r2SCAN with semicore states gives an O atom (bonded to 2 Ga and 2 Zn at 1.93 to 2.06 Å) in amorphous InGaZnO4 generated with a cooling rate of 3 K/ps (pristine structure from quench run 4) (remark: such values missed their lab check; a learned potential made the glass) a quadrupole coupling C_Q of ¹⁷O of 3.12 MHz.